First-principles data

Crystal & Functional & Remark & Hole barrier from the lower sheet into the upper [eV] \\
\hline
MoTeS/PtSSe bilayer & r²SCAN+rVV10 with HSE06 band edges & this method failed a lab check: barrier for holes & 0.125 \\
Mo$_{0.25}$W$_{0.75}$Te$_{2}$/GaSe bilayer & r²SCAN+rVV10 with HSE06 band edges & this method failed a lab check: barrier for holes & -1.478 \\